Computed values

MgSc₃Cu₂ in P4/mmm, no. 123 was studied in AM05, where its formation enthalpy equals -0.2 eV per atom.
Within r²SCAN+rVV10, Hf₂TiRh in P4/mmm, no. 123 (remark: doubtful: it includes the strain energy of another functional's geometry) is found to have a formation enthalpy of -0.5 eV per atom.
YRuSi in P6̄m2, no. 187 was studied in PBEsol, where its elastic-constant Debye temperature T_D equals 261.0 K.
KNa2CuO2 in I4/mmm was studied in AM05, where its volume equals 17 Å³/atom.